LAK on r2SCAN geometries gives a Ga atom (bonded to 4 O; to 5 O without the defect; 2.86 Å from the defect) at an O vacancy holding two H (charge 0; as two H on metals; the missing O was bonded to 1 Ga and 3 Zn; nearest metals Zn at 1.7 Å, Zn at 1.9 Å, Zn at 2.5 Å, Ga at 3.1 Å and In at 3.4 Å) in amorphous InGaZnO4 (remark: such values missed their lab check; a learned potential made the glass) a ⁷¹Ga QCC (C_Q) of -24.3 MHz.